Formula; Symmetry; Case; Theory; Electron affinity [eV]
ScFe2Si2; Pbcm; (110) surface, ending in Si over Fe, from the bulk band edges; r2SCAN; 3.53